{"compound": "strontium zinc oxide (SrZnO2)", "space_group": "R-3m, rhombohedral", "system": "(11-20) surface plane, 7.6 Å thin film", "method": "DFT-PBEsol", "CBM depth below vacuum [eV]": 2.38}
{"compound": "Ca3Al3Si2TaO14", "space_group": "P321", "system": "Ge substituting for Al, 1 in 9", "method": "MACE-MPA-0 (machine-learned potential)", "energy of substitution [eV]": 3.75}
{"compound": "Y5Au4Al", "space_group": "P4/mmm, tetragonal", "system": "(101) surface plane, 7.0 Å thin film", "method": "DFT-PBEsol", "computed Eg [eV]": 0.00}
{"compound": "tin sesquioxide (Sn2O3)", "space_group": "C2/m, monoclinic", "method": "HSE06+D3(BJ)", "computed width of the largest electronic gap close to EF [eV]": 1.673, "computed ε(lowest unoccupied) − ε(highest occupied) [eV]": 1.673}
{"compound": "MoRu2Ni", "space_group": "Imm2", "method": "r2SCAN+rVV10", "electronic density of states near the Fermi level (within about 0.2 eV) [states/eV per atom]": 1.126, "average electron speed at the Fermi level [10⁵ m/s]": 3.422}
{"compound": "AgCu2", "space_group": "Cm, monoclinic", "method": "r2SCAN+D3(BJ)", "electronic density of states near the Fermi level (within about 0.4 eV) [states/eV per atom]": 0.280}
{"compound": "Ba2In2Bi2P", "space_group": "C2/m", "method": "DFT-PBEsol", "bulk modulus [GPa]": 34}
{"compound": "SrRuSi2", "system": "(010) film, about 8 Å thick (on the ordered crystal's own axes), with Os for the outermost Ru", "method": "DFT-r2SCAN", "electronic density of states near the Fermi level (within about 0.2 eV) [states/eV per atom]": 0.536}
{"compound": "La7In", "space_group": "Fm-3m, cubic", "system": "Ga dopant on an In site, 1-in-4 replacement", "method": "BEEF-vdW", "energy of substitution [eV]": 0.27}
{"compound": "PdAu2Sn4", "space_group": "C2/m, monoclinic", "system": "(010) surface plane, 6.3 Å thin film", "method": "HSE12s", "work function φ [eV]": 4.41}
{"compound": "Zr3InC", "space_group": "C2/m", "system": "(110) surface, 8.4 Å film", "method": "PET-MAD-S 1.6 (machine-learned potential)", "γ_surf [J/m²]": 1.72}
{"compound": "LaAuSTe", "space_group": "R-3m, rhombohedral", "method": "HSE12s", "remark": "doubtful", "computed minimum direct energy gap [eV]": 0.339}
{"compound": "Mg3Sc4Rh", "space_group": "P4/mmm, tetragonal", "system": "(110) surface plane, 11.5 Å thin film", "method": "DFT-HSE06", "electronic density of states near the Fermi level (within about 0.2 eV) [states/eV per atom]": 0.510, "largest atomic spin magnetic moment [μB]": 0.476}
{"compound": "BaPt4Ge12", "space_group": "Im-3", "system": "Al substituting for Pt, 1 in 8", "method": "SOGGA", "remark": "doubtful: it includes the strain energy of another functional's geometry", "energy of substitution [eV]": 1.53}
{"compound": "Hf4ZrRh", "space_group": "P4/mmm, tetragonal", "system": "Y dopant on a Hf site (12-fold site), doped with 6.25% yttrium", "method": "DFT-r2SCAN", "electronic density of states near the Fermi level (within about 0.4 eV) [states/eV per atom]": 1.014}
{"compound": "Ca2Pd6Sn", "space_group": "P-3m1, trigonal", "system": "(0001) surface plane, 6.0 Å thin film", "method": "TM", "electronic density of states near the Fermi level (within about 0.2 eV) [states/eV per atom]": 0.287}
{"compound": "BaSrRhO3", "space_group": "C2/m, monoclinic", "method": "DFT-PBEsol", "electronic density of states near the Fermi level (within about 0.4 eV) [states/eV per atom]": 0.389, "isotropic shear modulus μ (Hill approximation) [GPa]": 58.55, "modulus of elasticity (Hill average) [GPa]": 149.6, "Voigt-Reuss-Hill Poisson ratio ν_VRH": 0.278, "isotropic aggregate VP [km s⁻¹]": 5.353, "polycrystalline transverse sound velocity [km s⁻¹]": 2.969}
{"compound": "CaCuAs", "space_group": "P-6m2, hexagonal", "system": "(11-20) surface plane, 8.1 Å thin film", "method": "DFT-HSE06", "valence band maximum below the vacuum level [eV]": 3.78}
{"compound": "Pd4Cu", "space_group": "Fmmm, orthorhombic", "method": "DFT-r2SCAN", "bulk modulus [GPa]": 181}
{"compound": "HfNi2ZnAl4", "space_group": "I4/mmm, tetragonal", "system": "W dopant on a Hf site, 1-in-4 replacement", "method": "DFT-r2SCAN", "electronic density of states near the Fermi level (within about 0.4 eV) [states/eV per atom]": 0.309}
{"compound": "CrRh2Pt3", "space_group": "Cm, monoclinic", "method": "DFT-r2SCAN", "remark": "doubtful", "electronic density of states near the Fermi level (within about 0.4 eV) [states/eV per atom]": 1.185, "spin polarization near the Fermi level [%]": 33.17, "largest atomic spin magnetic moment [μB]": 2.872}
{"compound": "LaFeAl4", "space_group": "Pmma, orthorhombic", "system": "Pb dopant on an Al site (next to 6 Al, 2 Fe and 4 La), 1-in-16 replacement", "method": "DFT-PBEsol", "energy of substitution [eV]": 0.53}
{"compound": "MnGaGe", "space_group": "P4/nmm, tetragonal", "system": "Sn dopant on a Ge site, 1-in-8 replacement", "method": "DFT-PBEsol", "electronic density of states near the Fermi level (within about 0.4 eV) [states/eV per atom]": 0.583, "spin polarization near the Fermi level [%]": -37.06, "total magnetic moment per cell [μB]": 13.67, "largest atomic spin magnetic moment [μB]": 1.841}
{"compound": "Au2SnBi", "space_group": "Pmmn", "system": "(001) surface, 7.8 Å film", "method": "DFT-r2SCAN", "work function φ [eV]": 4.36}
{"compound": "anticotunnite magnesium silicide", "system": "(010) surface plane, 10.4 Å thin film", "method": "DFT (LDA)", "remark": "doubtful: it includes the strain energy of another functional's geometry", "γ_surf [J/m²]": 1.03}
{"compound": "Ta2Mo2WCrN6", "space_group": "Cm, monoclinic", "method": "MS-B86bl", "remark": "doubtful: it includes the strain energy of another functional's geometry", "E_f [eV per atom]": -0.39}
{"compound": "Na2BiInSe4", "space_group": "P2/m, monoclinic", "system": "neutral vacancy on the Na sublattice (site 2 of 2), 32-atom supercell", "method": "DFT (LDA)", "computed width of the largest electronic gap close to EF [eV]": 0.405, "computed ε(lowest unoccupied) − ε(highest occupied) [eV]": 0.000}
{"compound": "Ba2Pt5Au5", "space_group": "Pmmm, orthorhombic", "method": "TM", "remark": "doubtful: it includes the strain energy of another functional's geometry", "E_f [eV per atom]": -0.42}
{"compound": "LiAg3Pb4Te4F4", "space_group": "I-42m, tetragonal", "method": "PET-MAD-S 1.6 (machine-learned potential)", "polycrystalline transverse sound velocity [km s⁻¹]": 1.373, "Debye characteristic temperature from elastic data [K]": 162.7}
{"compound": "LuCuSrSe3", "space_group": "Cmcm, orthorhombic", "method": "WC", "E_f [eV per atom]": -1.60}
{"compound": "Cs4KH5", "system": "slab cut parallel to the (11-20) plane, about 9 Å thick, orientation given in the ordered crystal's axes, with thallium in place of the outermost cesium", "method": "DFT-HSE06", "computed minimum direct energy gap [eV]": 2.548}
{"compound": "Y2AgSn", "space_group": "P4/mmm, tetragonal", "system": "Cu dopant on an Ag site, 1-in-8 replacement", "method": "r2SCAN+rVV10", "electronic density of states near the Fermi level (within about 0.4 eV) [states/eV per atom]": 0.603, "spin polarization near the Fermi level [%]": 21.28, "total magnetic moment per cell [μB]": 3.877, "largest atomic spin magnetic moment [μB]": 0.167}